{"compound": "B2NP", "space_group": "#156", "system": "+1.5% equibiaxial strain in (0001)", "method": "DFT (PBE)", "hole mass (harmonic mean over directions) [m_e]": 0.337, "energy relative to the unstrained cell [meV/atom]": 5.818, "mean in-plane stress, positive in tension [GPa]": 7.440}